{"compound": "surface reaction CH3C(CH2)(CH3)N_ads → CH3C(CH2)CH3_ads + N_ads on Mo(110) with 23.2 × 10¹⁴ cm⁻² of preadsorbed B", "system": "1.12 nm² surface supercell", "method": "rev-vdW-DF2", "remark": "this method missed its lab check on clean surfaces' barriers", "activation energy from the adsorbed reactant [eV]": 1.11, "reverse Ea relative to isolated adsorbed products [eV]": 1.39, "TS energy shift, covered minus clean surface, gas-referenced [eV]": 0.85}
{"compound": "adsorbed N2H4 → adsorbed NH2NH + adsorbed H on Ir(111) bearing 2.5 Me-amd ligands per nm²", "system": "1.61 nm² cell, Me-amd: N,N'-dimethylacetamidinate", "method": "rev-vdW-DF2", "N–H distance in the transition state, breaking bond [Å]": 1.41, "TS imaginary mode frequency with a frozen slab (absolute value) [cm^-1]": 1183, "net QTAIM charge on the adsorbate in the transition state [e]": 0.01, "ZPE correction to the forward barrier [eV]": -0.20}